Task: estimate the r2SCAN meta-GGA result for La on Hf's site next to S on O's site in monoclinic HfO2 [P21/c] (charge -1, on the O site with 3 Hf at 2.04 to 2.14 Å, atom: Hf with 6 O at 2.06 to 2.23 Å and 1 S at 2.42 Å, 2.4 Å from the defect).
Answer: ground-state partial charge on hafnium from Bader analysis 2.54 e and Bader charge difference Δq of Hf (defective minus pristine crystal) -0.11 e